Calculated properties

Crystal, Space group, System, Functional, Remark, Result
Al2As3Ga4Sb3, Cm, -, DFT-PBEsol, -, computed band gap 0.0 eV
AlP, R-3m, "(0001) slab, 19.7 Å thick film", DFT-PBEsol, -, work function 4.6 eV
Pd2Pt2S3Se4Te, -, nanosheet, PET-OMAD-S (machine-learned potential), -, energy of mixing from PtPdSe2S2 and PtPdSe2Te2 as such sheets 4.461 meV/atom
GaSb, -, "(110) surface slab, around 9 angstroms thick, outermost antimony swapped out for arsenic", PBEsol+D3, -, computed smallest direct gap 0.804 eV
In4SSeTe2, P3m1, "point defect Bi_{Te} (site 2 of 2), doped with 12.5% bismuth and biaxially strained by -3% in the (0001) plane", DFT (LDA), "doubtful: the moment doesn't fit the electron count, so bands are partly filled on this k-mesh", net spin moment of the cell 0.667 μB; largest spin moment on one atom 0.265 μB
BiSbSe2Te, -, "point defect P_{Te} in a sheet, site fraction 1/7", DFT-r2SCAN, -, work function 5.8 eV
zincblende Si0.5Ge0.5, F-43m, "neutral point defect V_{Ge}, 54-atom supercell", DFT-PBE, doubtful, net spin moment of the cell 0.249 μB; largest spin moment on one atom 0.015 μB
Cu2GaBS4, I-4, -, DFT-PBE, -, computed smallest direct gap 1.872 eV